Compound; Space group; Case; Functional; Remark; Result
LaAuSn; #189; non-spin-polarized; r2SCAN; -; volume 26 Å³/atom
YInS2; #166; -; PBE; -; volume 26 Å³/atom
PbP2O6; P-1; -; HSE06; -; calculated band gap 5.6 eV
CuAl2Cl8; #14; -; r2SCAN; -; energy of formation -1.5 eV/atom
YThTeBr5; #6; -; r²SCAN+rVV10; -; volume 31 Å³/atom
K2CoO3; C2/m; -; r2SCAN; -; "density 2.91 g/cm³; cohesive energy 3.96 eV/atom"
CsBiF6; #148; -; r²SCAN+rVV10; -; "density 5.34 g/cm³; energy above competing phases -123 meV/atom; cohesive energy 3.53 eV/atom"
TlSr2CoO5; #123; -; r2SCAN; the magnetic order is undecided; "largest atomic moment 2.44 μB; magnetisation 0.28 T; size of the spin polarisation at Fermi level 73 %; lead of parallel spins over the best other order 1 meV per magnetic atom"